## HfW2C3 [P-3m1], on the lattice of HfNb2C3
BEEF-vdW results
density of states within about 0.2 eV of the Fermi level: 0.496 states/eV per atom

## FrKI2 [R-3m]
r²SCAN results
mean electron mass: 0.34 m_e

## orthorhombic PdNb3 [Cmmm]
rev-vdW-DF2 results
volume: 17.2 Å³/atom

## tetragonal Pd4Mo [I4/m], (001) plane strained biaxially by +3%, remaining dimensions unchanged
r2SCAN-L results
density of states within about 0.2 eV of the Fermi level: 0.890 states/eV per atom
energy relative to the unstrained cell: 32.31 meV/atom
mean in-plane stress, positive in tension: 10.47 GPa